Within HSE06-D3(BJ)//r²SCAN+rVV10, the reaction O-H* + O-SiMe(OMe)2* → (O)2SiMe(OMe)* + MeOH (later ligand exchange; following O-H* + SiMe(OMe)3 → O-SiMe(OMe)2* + MeOH; the grafted Si is bonded to one O of the surface) on amorphous SiO2 surface with 4.1 OH groups per square nanometer (1.45 nm² cell) (remark: r2SCAN+rVV10 missed its lab check on barriers; one patch of a glass that a learned potential made) is found to have an E_a of 1.33 eV and a back-reaction barrier from the surface-bound products of 0.98 eV.